Computed values

| compound | space group | system | functional | remark | result |
|---|---|---|---|---|---|
| Ir3Pt | I4/mmm | (100) surface, 7.7 Å film | vdW-DF2 | - | work function 5.61 eV |
| TiAl2 | Pmmn | (010) surface, 3.7 Å film | LDA | - | DOS near EF (about ±0.2 eV) 1.182 states/eV per atom |
| CdPbS2Se2Sn2 | C2/m | - | PET-MAD-S 1.6 (machine-learned potential) | - | bulk modulus 49 GPa |
| IrK2O4 | C2/m | (001) surface, slab thickness = 17.4 Å | HSE06 | doubtful | CBM depth below vacuum 2.92 eV |
| Cd8SO4SeTe2 | Pm | - | r2SCAN | doubtful: the cell and its end members may not have kept one structure | energy relative to the composition-weighted average of Cd8S5SeTe2 and Cd8O5SeTe2 in their Pmm2 forms 30.06 meV atom⁻¹ |
| V2HfTa2C5 | R3m | neutral C vacancy (next to 6 Ta), 40-atom cell, from the pure elements | PBEsol | - | ΔEf 0.67 eV |
| B2CNi2Y | I4/mmm | (100) surface, slab thickness = 3.5 Å | PBEsol | - | DOS near EF (about ±0.2 eV) 0.539 states/eV per atom |
| Ag2MgZn | Fm-3m | - | LDA | - | DOS near EF (about ±0.4 eV) 0.270 states/eV per atom |
| C3N4Nb4Ta3 | P3m1 | oxygen-for-nitrogen substitution (site 2 of 4), with 25% oxygen | r2SCAN | - | unit-cell parameter a 2.986 Å; c 20.20 Å; mean distance between the dopant and its 6 nearest neighbours 2.302 Å; lattice volume change on a per-atom basis 0.307 % |
| Al2MoO6 | P4_2/mnm | (001) surface, slab thickness = 12.9 Å | PBEsol+U | doubtful: it includes the strain energy of another functional's geometry | surface energy σ 1.53 J/m² |
| KRb3Cd2Cl4Br4 | Amm2 | - | HSE06 | - | mean bond length at the K site for 9-fold coordination 3.587 Å |
| Hf6VAs2 | P31m | - | OFR2 | - | DOS near EF (about ±0.4 eV) 0.760 states/eV per atom |
| Mg8SiSn3 | Pm-3m | - | HSE06 | - | average volume per atom 24.6 Å³ per atom |
| L21 Ag2InY | - | (110) surface, slab thickness = 9.7 Å | HISS | - | calculated band gap 0.00 eV |
| Ba3Sn4Zn2 | C2/m | - | HSE06 | - | average volume per atom 33.0 Å³ per atom |
| LaSSeY | R3m | neutral sulfur vacancy, cell size N_atoms = 28 | r2SCAN | - | DOS near EF (about ±0.4 eV) 0.506 states/eV per atom |